{"formula": "Ba-Au-Zn-Sn compound Ba2Au3Zn4Sn", "sg": "P-4m2", "case": "neutral C in an interstitial position, simulation box of 30 atoms", "xc": "r2SCAN+SOC", "N(E) within ~0.4 eV of EF [states/eV per atom]": 0.403}
{"formula": "2H-NbS2", "sg": "P63/mmc", "case": "Ge incorporated on the S sublattice, 1 out of 16", "xc": "rVV10", "N(E) within ~0.4 eV of EF [states/eV per atom]": 0.575}
{"formula": "Ti-Ta-Co-Al compound Ti2Ta2CoAl7", "sg": "Imm2", "case": "neutral H in an interstitial position, simulation box of 24 atoms", "xc": "HISS", "N(E) within ~0.4 eV of EF [states/eV per atom]": 0.318, "spin polarization near the Fermi level [%]": -2.58, "total spin magnetic moment of the cell [μB]": 3.721, "maximum site-projected spin moment [μB]": 1.923}
{"formula": "SrIr2Ge2 (strontium iridium germanide)", "sg": "I4/mmm", "xc": "DFT-PBEsol", "N(E) within ~0.4 eV of EF [states/eV per atom]": 0.295}